Compound; System; Theory; Remark; Core-level C 1s binding-energy shift (relative to C bonded to H, C and N in gaseous IMe) [eV]; Initial-state part of the C 1s shift (relative to C bonded to H, C and N in gaseous IMe) [eV]; Final-state (screening) part of the C 1s shift (relative to C bonded to H, C and N in gaseous IMe) [eV]
amorphous SiO2 with 2.1 OSiMe3 and 2.1 OH per nm²; "C atom (in C5H9N2, which has no bond to the surface; bonded to H, C and N; one of 2 alike) of reacted 1,3-dimethylimidazol-2-ylidene (turned into C5H9N2 (with H from the slab, with no bond to the surface)), coverage 0.69 per nm²"; r2SCAN ΔSCF on r2SCAN+rVV10 geometries; "not checked against measurements; one small patch, and a learned potential made the glass; the surface is metastable, as it has a lower form; other products may be lower"; 0.91; 1.66; -0.75